[PBEsol on r2SCAN geometries] Ni3Si [Pm-3m], In_Si defect (remark: not checked against measurements): heat of solution of indium (references: bulk In and bulk Si) = 2.20 eV
[r2SCAN+rVV10 on rescaled r2SCAN geometries] AlNi3 [Pm-3m], N_i defect, ground-state site, N–Ni coordination number 6, nitrogen uptake from NH3 with H2 evolution (remark: not checked against measurements; run without spin, though r2SCAN would give the crystal moments): solution energy E_sol excluding zero-point energy = 0.61 eV, E_sol incl. r2SCAN ZPE = 0.21 eV
[PBEsol on r2SCAN geometries] WN [Pm-3m], Sn on N's site (remark: not checked against measurements): solution energy of Sn relative to bulk Sn and N2 = 6.11 eV
[HSE06 on r2SCAN geometries] an extra Ni atom in densified amorphous SiO2, charge +2, Fermi level at mid-gap, mean over cells' lowest sites (remark: not checked against measurements; the glass is a bond-switching model): solution energy (atomic Ni reference) = -1.04 eV
[PBEsol on r2SCAN geometries] interstitially incorporated Zr in amorphous Ti35Al15N50, relaxation started from the biggest holes in the network, averaged over sites (remark: not checked against measurements; a learned potential made the glass; an estimate, as the glass settled further at some sites; the glass settled further at some sites): heat of solution relative to bulk Zr = -1.72 eV
[optB86b-vdW on r2SCAN geometries] Al3Nb [I4/mmm], Ti_Al defect, lowest-energy inequivalent site, rich limits bounded by the elemental phases or spontaneous vacancy formation, competing compounds not considered (remark: not checked against measurements): solution energy of Ti under Nb-rich conditions, relative to bulk Ti = -0.06 eV, solution energy of Ti under Al-rich conditions, relative to bulk Ti = 0.50 eV
[r²SCAN] VC [Fm-3m], interstitial B, most stable site, B next to 4 C and 4 V, B taken from B2H6 with release of H2 (remark: not checked against measurements; run without spin, though r2SCAN would give the crystal moments): solution energy E_sol excluding zero-point energy = 1.90 eV, E_sol (with ZPE) = 1.59 eV
[PBEsol on r2SCAN geometries] Al3Ni2 [P-3m1], Rh_Ni defect, element-rich limits at μi = μi(pure element) or where a vacancy formation energy reaches zero, other compounds neglected (remark: not checked against measurements): solution energy of Rh under Ni-rich conditions, relative to bulk Rh = -0.41 eV, solution energy of Rh under Al-rich conditions, relative to bulk Rh = -1.96 eV
[r2SCAN+rVV10 on r2SCAN geometries] an extra Ta atom in hydrogenated amorphous silicon carbonitride (SiCN:H) with 39% H, charge +3, Fermi level at mid-gap, mean over cells' lowest sites (remark: not checked against measurements; the glass is a bond-switching model; an electronic state is unsure; the glass settled further in some cells): heat of solution relative to bulk Ta = 5.86 eV, solution energy (atomic Ta reference) = -2.44 eV
[RPBE on r2SCAN geometries] Ru2Al3 [I4/mmm], In on Al's site, the lowest of the inequivalent sites, rich limits set by the pure elements or spontaneous vacancies, ignoring other compounds (remark: not checked against measurements): solution energy of In under Ru-rich conditions, relative to bulk In = 0.62 eV, solution energy of In under Al-rich conditions, relative to bulk In = 1.74 eV
[r²SCAN] TiAlN2 [I41/amd], interstitial C, most stable site, C takes a site of N and pushes that atom out, C next to 1 N, host N displaced off the lattice sites, C taken from CH4 with release of H2 (remark: not checked against measurements): solution energy E_sol excluding zero-point energy = 6.05 eV, E_sol (with ZPE) = 5.54 eV
[r2SCAN+rVV10 on r2SCAN geometries] interstitially incorporated Sn in amorphous HfO2, q = 0, ensemble mean over amorphous models, lowest-energy site in each (remark: not checked against measurements; a learned potential made the glass; the glass settled further in some cells): heat of solution relative to bulk Sn = 2.11 eV, solution energy (atomic Sn reference) = -1.28 eV
[PBEsol on r2SCAN geometries] interstitially incorporated Co in amorphous Zn2SiO4, q = +1 e, Fermi level in mid-gap, arithmetic mean over the global-minimum sites of the cells (remark: not checked against measurements; a learned potential made the glass; charge or spin leaves the guest in some cells): heat of solution relative to bulk Co = 1.11 eV, solution energy (atomic Co reference) = -4.71 eV
[optB86b-vdW on r2SCAN geometries] RhSi [Pnma], Hf_Si defect (remark: not checked against measurements): heat of solution of hafnium (references: bulk Hf and bulk Si) = 1.17 eV
[optB86b-vdW on r2SCAN geometries] Ni2Si [Pnma], Pt_Si defect, element-rich limits at μi = μi(pure element) or where a vacancy formation energy reaches zero, other compounds neglected (remark: not checked against measurements): solution energy of Pt under Ni-rich conditions, relative to bulk Pt = 0.14 eV, solution energy of Pt under Si-rich conditions, relative to bulk Pt = 1.75 eV
[RPBE on rescaled r2SCAN geometries] RuO2 [P4_2/mnm], S_i defect, lowest-energy S interstitial, CN = 3 O, off-lattice displacement of host Ru, S referenced to gas-phase S2 (remark: not checked against measurements; run without spin, though r2SCAN would give the crystal moments): solution energy E_sol excluding zero-point energy = 3.18 eV, E_sol incl. r2SCAN ZPE = 3.28 eV
[rev-vdW-DF2 on r2SCAN+rVV10 geometries] non-crystalline HfAl2O5, one N2 molecule, most stable location in one simulation box, center-to-nearest-atom distance in undisturbed glass: 0.67 Å, shortest contact: N···Al 2.02 Å (remark: not checked against measurements; a learned potential made the glass; bonds of the glass change; for the intact gas, which may also react with the glass): insertion energy (from the gas phase, negative when bound) = 0.90 eV
[r²SCAN] interstitially incorporated Mg in amorphous Zn2SiO4, q = +2 e, Fermi level in mid-gap, arithmetic mean over the global-minimum sites of the cells (remark: not checked against measurements; a learned potential made the glass): heat of solution relative to bulk Mg = -4.15 eV, solution energy (atomic Mg reference) = -5.86 eV
[optB86b-vdW on r2SCAN geometries] AlMo3 [Pm-3n], Cu_Al defect, element-rich limits at μi = μi(pure element) or where a vacancy formation energy reaches zero, other compounds neglected (remark: not checked against measurements): solution energy of Cu under Mo-rich conditions, relative to bulk Cu = 0.42 eV, solution energy of Cu under Al-rich conditions, relative to bulk Cu = 1.33 eV
[r²SCAN] an extra Ni atom in fluorosilicate glass (SiOF) with 7% F, charge 0, mean over cells' lowest sites (remark: not checked against measurements; the glass is a bond-switching model): heat of solution relative to bulk Ni = 3.45 eV, solution energy (atomic Ni reference) = -1.14 eV
[r2SCAN+rVV10 on r2SCAN geometries] added Sn atom in a-SiOCN (11% H), q = +1 e, Fermi level in mid-gap, arithmetic mean over the global-minimum sites of the cells (remark: not checked against measurements; the glass is a bond-switching model): heat of solution relative to bulk Sn = 2.10 eV, solution energy (atomic Sn reference) = -1.28 eV
[r²SCAN] TaN [P-6m2], Cd_Ta defect (remark: not checked against measurements; a structure wasn't relaxed in its final electronic state): heat of solution of cadmium (references: bulk Cd and bulk Ta) = 5.56 eV
[r²SCAN] Pd2Si [P-62m], Mo on Si's site, the lowest of the inequivalent sites (remark: not checked against measurements): heat of solution of molybdenum (references: bulk Mo and bulk Si) = 3.50 eV
[RPBE on r2SCAN geometries] IrO2 [P4_2/mnm], Zr_Ir defect, element-rich limits at μi = μi(pure element) or where a vacancy formation energy reaches zero, other compounds neglected (remark: not checked against measurements): solution energy of Zr under Ir-rich conditions, relative to bulk Zr = -6.86 eV, solution energy of Zr under O-rich conditions, relative to bulk Zr = -8.69 eV